Simulation summary

Within RPBE on r2SCAN geometries, Ta-for-Ru substitution in amorphous Ru₅₀Ta₅₀ (mean over sites) (remark: the same calculation in r2SCAN missed its lab check; a learned potential made the glass; only 2 sites gave a value; sites were chosen for an easy hop of the host's atom) is found to have a relative activation energy for vacancy hopping vs Ru (barrier difference less binding) of -0.19 eV. Al-for-Ru substitution in amorphous Ru₅₀Ta₅₀ (mean over sites) was studied in PBEsol on r2SCAN geometries (remark: the same calculation in r2SCAN missed its lab check; a learned potential made the glass; only 1 site gave a value; sites were chosen for an easy hop of the host's atom), where its relative activation energy for vacancy hopping vs Ru (barrier difference less binding) equals -0.22 eV. Ir-for-Ru substitution in amorphous Ru₇₀Ta₃₀ (mean over sites) was studied in r2SCAN (remark: this method missed its lab check; a learned potential made the glass; sites were chosen for an easy hop of the host's atom), where its relative activation energy for vacancy hopping vs Ru (barrier difference less binding) equals -0.01 eV.